DFT results

Calculations on the point defect F_i in 4H-silicon carbide (polytype 4H, defect charge -1, excl. free-carrier scattering, directional avg.) with r2SCAN + T-matrix and Boltzmann transport (remark: this method missed its lab check on dopants that give free carriers; the defect's scattering is probably a little low) yield a lattice thermal conductivity at 300 K (1e17 defects/cm³) of 428 W/(m K), a lattice thermal conductivity at 300 K (1e18 defects/cm³) of 426 W/(m K), a lattice thermal conductivity at 300 K (1e19 defects/cm³) of 404 W/(m K), a lattice thermal conductivity at 300 K (1e20 defects/cm³) of 297 W/(m K) and a lattice thermal conductivity at 300 K (1e21 defects/cm³) of 137 W/(m K).